Computed values

SiH3F (P21/c); r2SCAN+D4; mean electron mass: 0.87 electron masses
C6H4Br2O2Se (Pc); rVV10 (remark: doubtful); mean electron mass: 0.86 electron masses
spinel silicon nitride, uniaxially strained by -1.6% along [110]; r²SCAN (remark: doubtful: the differences between the cells may be largely numerical noise or rounding); mean electron mass: 0.38 electron masses [measured: Si3N4 (amorphous): electron mass = 0.5 m_e (film, approximate value)]
AsB5P2Sb2 (P1), P1 configuration, 56% heteroatomic pairs; r²SCAN; mean electron mass: 0.29 electron masses
C3H3BrN2O3 (P21/m), +1% biaxial (100) strain at constant perpendicular cell length; rVV10; mean electron mass: 4.16 electron masses
MnO6SrTe (P312); HSE06 (remark: doubtful); mean electron mass: 2.11 electron masses
Sc2AlNbO7 (C2/m), C2/m order with 100% unlike pairs; r²SCAN (remark: doubtful); mean electron mass: 1.90 electron masses
ordered Sn0.5Ge2Si0.5N4 (Pm), +1.8% shear deformation between [100] and [010]; GGA-PBEsol; mean electron mass: 0.26 electron masses
C5H13Cl3N2Cd (P21), on the lattice of C5H13Cl3N2Zn; LDA; mean electron mass: 1.30 electron masses
C6H2Cl2O4 (P21/c), at p = 6 GPa; r²SCAN; mean electron mass: 2.41 electron masses
Li2InBS4 (Ama2); GGA-PBEsol; mean electron mass: 0.20 electron masses
LuAgSe2 (P-421m); GGA-PBEsol; mean electron mass: 0.38 electron masses
β-lithium nitride (P63/mmc), +4.5% shear deformation between [11-20] and [1-100]; HLE16; mean electron mass: 0.43 electron masses
Cu2I4Mn (Fmm2), keeping the Cu2CoI4 lattice; r²SCAN (remark: doubtful); mean electron mass: 2.31 electron masses
GaNbO4 (C2/m), +0.75% uniaxial strain along [100]; r²SCAN; mean electron mass: 1.81 electron masses
LaN2O2SiY (P3m1), keeping the LaYCN2O2 lattice; LDA; mean electron mass: 0.38 electron masses